Compound & Symmetry & System & Theory & Remark & Result \\
\hline
SrMg2P2 & P-3m1 & - & r2SCAN & - & atomic volume 23 A^3/atom \\
LiTlS2 & P-4m2 & - & PBEsol on HSE06 bands + spin-orbit coupling & - & directionally averaged electron mobility at room temperature 210.1 cm2/V·s; basal-plane component of the electron mobility tensor at room temperature 204.6 cm2/V·s; mobility of electrons parallel to the c axis at room temperature 221.0 cm2/V·s \\
Bi$_{2}$O$_{4}$Sr & C2/m, No. 12 & ε$_{biax}$ = +1.5% in the (100) plane, all other strains zero & PBE0+SOC & - & calculated E$_{g}$ (direct) 4.373 eV \\
Be$_{3}$HgS$_{2}$Se$_{2}$ & Pmm2, No. 25 & - & PBEsol & - & formation energy per atom -0.7 eV/atom \\
AsBa$_{3}$N & P6$_{3}$/mmc, No. 194 & - & HISS & - & calculated E$_{g}$ 1.8 eV \\
CN$_{4}$Ta$_{2}$W$_{3}$ & P$\bar{6}$m2, No. 187 & in the Ta$_{2}$Nb$_{3}$CN$_{4}$ lattice & BEEF-vdW & - & density of states within about 0.2 eV of the Fermi energy 0.420 states/eV per atom \\
GeO$_{4}$Pb & Pnc2, No. 30 & in the SnGeO$_{4}$ lattice & N12-SX & - & calculated E$_{g}$ 2.6 eV \\
GeTaY & P4/nmm, No. 129 & - & PET-OMat-S (machine-learned potential) & - & elastic stiffness coefficient c$_{44}$ 55.08 GPa; Poisson's ratio from the Hill-averaged bulk and shear moduli 0.355 \\
CaRuCuSi2 & I-4m2 & - & r2SCAN & - & electrical resistivity at 300 K 23 μΩ cm \\
PbSi$_{3}$Sn$_{4}$ & R3m, No. 160 & - & LDA & - & elastic stiffness coefficient c$_{33}$ 114.1 GPa; elastic stiffness coefficient c$_{44}$ 29.26 GPa; Poisson's ratio from the Hill-averaged bulk and shear moduli 0.258; aggregate compressional wave velocity V$_{P}$ 4.116 km/s; speed of sound (shear waves, polycrystal) 2.349 km/s; θ$_{D}$ from elastic constants 256.0 K \\
HfTiMoAu & P4mm & - & MACE-MPA-0 (machine-learned potential) & - & atomic volume 18 A^3/atom \\
Mo3P & Pm-3n & - & PET-MAD-S 1.6 (machine-learned potential) & without LO-TO splitting & highest Γ-point phonon frequency 304 1/cm \\
HfAgZn2 & Immm & - & PBEsol & - & density of states within about 0.4 eV of the Fermi energy 0.405 states/eV per atom \\
ordered Cd$_{0.2}$Zn$_{0.8}$Se$_{0.2}$Te$_{0.8}$ & R3m, No. 160 & ε$_{biax}$ = +2.4% in the (10$\bar{1}$0) plane, all other strains zero & HISS & - & calculated E$_{g}$ 1.4 eV \\
Mg2NF & I41/amd & - & PBEsol & without LO-TO splitting & highest Γ-point phonon frequency 566 1/cm \\
CaN$_{2}$O$_{8}$Sn & C2/m, No. 12 & - & MACE-MPA-0 (machine-learned potential) & - & atomic volume 12 A^3/atom \\